Crystal, Space group, Theory, Volume-normalized absorption cross section of a small nanosphere in water (400–700 nm) [μm²/μm³], Volume-normalized absorption cross section of a small nanosphere in water (700–1350 nm) [μm²/μm³]
Ni3InGa2, P6/mmm, r2SCAN, 23, 3.5